Computed values

TiSiO4 (C2), biaxial ε∥ = -1%, (001) plane by GGA-PBEsol => volume 20.1 Å³ per atom
TaGe2 (I4/mmm), uniaxially strained by +3% along [100] by rev-vdW-DF2 (remark: without LO-TO splitting) => highest zone-center phonon 217 cm⁻¹
ordered Sc2Se1.5Te1.5 (Pm) by GGA-PBEsol => volume 23.0 Å³ per atom
K2AgSbBr6 (Fm-3m) by r²SCAN => lattice constant a 11.13 Å, density 3.793 g/cm³, mean distance to the nearest neighbour 3.011 Å
CuAu-type NaBi, external pressure of 0.5 GPa by GGA-PBE => lowest optical phonon at the zone centre (negative if imaginary) 114.6 cm⁻¹
Ba2CuTeO6 (I4/mmm) by GGA-PBEsol => magnetic moment 0.09 μB per atom
beta-BaCu2S2, uniaxially strained by +2% along [100] by PBE+D3 => energy relative to the unstrained cell 2.708 meV/atom, uniaxial stress, positive in tension 2.260 GPa
beta-MnO2 (P42/mnm), -0.5% biaxial strain in the (001) plane by r²SCAN => magnetic moment 0.00 μB per atom